First-principles data

When tetragonal CaO4W (uniaxial strain ε = +1% along [001]) is calculated with optB88-vdW, the elastic strain energy is 0.429 meV per atom and the uniaxial stress σ (positive in tension) is 1.041 GPa.
When monoclinic N6Zn (#14) ((100) in-plane biaxial strain of +1.5%) is calculated with r²SCAN+rVV10, the elastic strain energy is 0.752 meV per atom and the average of the two in-plane principal stresses (tension taken as positive) is 0.536 GPa.
When tetragonal CuKNa4O2Se (#123) (under uniaxial strain of +3% in the [001] direction, other dimensions fixed) is calculated with MACE-MPA-0+D3(BJ) (machine-learned potential), the elastic strain energy is 3.673 meV per atom and the uniaxial stress σ (positive in tension) is 1.768 GPa.
We ran PET-MAD-S 1.6 (machine-learned potential) on YScAl2N4 (P2/m) (+3.6% biaxial strain in the (001) plane, other dimensions held) and found that its elastic strain energy is 43.34 meV per atom and its average of the two in-plane principal stresses (tension taken as positive) is 16.89 GPa.
We ran rVV10 on rock-salt PbSe (#225) ((110) in-plane biaxial strain of -1%) and found that its elastic strain energy is 1.779 meV per atom and its average of the two in-plane principal stresses (tension taken as positive) is -0.952 GPa.
When NaCl-type MgSe (+1.8% shear, axes [110] and [001]) is calculated with r²SCAN, the elastic strain energy is 1.005 meV per atom and the τ is 0.880 GPa.
We ran GGA-PBEsol on orthorhombic CdSb2Sr2 (#36) (under uniaxial strain of +1% in the [001] direction, other dimensions fixed) and found that its elastic strain energy is 0.341 meV per atom and its uniaxial stress σ (positive in tension) is 0.336 GPa.
We ran GAM on FeSi-type RuSi (#198) ((111) in-plane biaxial strain of -2%) and found that its elastic strain energy is 18.60 meV per atom and its average of the two in-plane principal stresses (tension taken as positive) is -11.69 GPa.
When tetragonal scheelite LuNbO4 ((001) in-plane biaxial strain of -0.5%) is calculated with PET-MAD-S 1.6 (machine-learned potential), the elastic strain energy is 0.655 meV per atom and the average of the two in-plane principal stresses (tension taken as positive) is -1.794 GPa.
We ran GGA-PBEsol on 15R-SZn (uniaxial strain ε = +3.6% along [11-20]) and found that its elastic strain energy is 6.929 meV per atom and its uniaxial stress σ (positive in tension) is 3.188 GPa.
When monoclinic Hf2SSe5Zr (#8) ((001) in-plane biaxial strain of -2%) is calculated with r²SCAN+D3(BJ), the elastic strain energy is 9.560 meV per atom and the average of the two in-plane principal stresses (tension taken as positive) is -3.181 GPa.
We ran PET-OMAD-S (machine-learned potential) on tetragonal AsIn2N (#115) (under biaxial strain of -2.4% in the (001) plane, other dimensions fixed) and found that its elastic strain energy is 14.52 meV per atom and its average of the two in-plane principal stresses (tension taken as positive) is -4.696 GPa.
We ran r²SCAN on B-O5V2 (#15) ((010) in-plane biaxial strain of +1.5%) and found that its elastic strain energy is 3.837 meV per atom and its average of the two in-plane principal stresses (tension taken as positive) is 3.951 GPa.
When monoclinic Br2Se2Zr (#12) ((001) in-plane biaxial strain of -3.6%) is calculated with rVV10, the elastic strain energy is 21.05 meV per atom and the average of the two in-plane principal stresses (tension taken as positive) is -3.543 GPa.
When L12 Ni3Sn (#221) (uniaxial strain ε = -0.8% along [001]) is calculated with PET-OMAD-S (machine-learned potential), the elastic strain energy is 0.426 meV per atom and the uniaxial stress σ (positive in tension) is -1.341 GPa.
We ran r²SCAN+D3(BJ) on monoclinic Cd4GeO8Sn (#12) (under biaxial strain of +1.5% in the (010) plane, other dimensions fixed) and found that its elastic strain energy is 6.093 meV per atom and its average of the two in-plane principal stresses (tension taken as positive) is 4.787 GPa.
When orthorhombic Cu4K4S3Se (#44) (under biaxial strain of +2.4% in the (010) plane, other dimensions fixed) is calculated with r²SCAN, the elastic strain energy is 11.40 meV per atom and the average of the two in-plane principal stresses (tension taken as positive) is 3.240 GPa.
When cubic AlN4Sc3 (#221) (uniaxial strain ε = -1.5% along [001]) is calculated with r²SCAN, the elastic strain energy is 3.053 meV per atom and the uniaxial stress σ (positive in tension) is -5.878 GPa.
When CaSnO3 (R-3) (-1% biaxial strain in the (0001) plane) is calculated with PET-OMAD-S (machine-learned potential), the elastic strain energy is 2.348 meV per atom and the average of the two in-plane principal stresses (tension taken as positive) is -2.838 GPa.
When tetragonal BMg3N3 (#123) (+2.4% shear, axes [110] and [001]) is calculated with rSCAN, the elastic strain energy is 0.577 meV per atom and the τ is 0.737 GPa.
We ran PET-MAD-S 1.6 (machine-learned potential) on hexagonal F2IK (#194) ((10-10) in-plane biaxial strain of -3%) and found that its elastic strain energy is 5.872 meV per atom and its average of the two in-plane principal stresses (tension taken as positive) is -1.222 GPa.
We ran r²SCAN on monoclinic Bi4CdSr4Zn (#8) (under biaxial strain of +3.6% in the (001) plane, other dimensions fixed) and found that its elastic strain energy is 22.88 meV per atom and its average of the two in-plane principal stresses (tension taken as positive) is 2.672 GPa.
When trigonal CSi (#156) ((11-20) in-plane biaxial strain of +1.5%) is calculated with GGA-PBEsol, the elastic strain energy is 7.878 meV per atom and the average of the two in-plane principal stresses (tension taken as positive) is 7.968 GPa.
We ran LDA on monoclinic AlGaTe3 (#9) (under biaxial strain of +2% in the (100) plane, other dimensions fixed) and found that its elastic strain energy is 4.948 meV per atom and its average of the two in-plane principal stresses (tension taken as positive) is 1.318 GPa.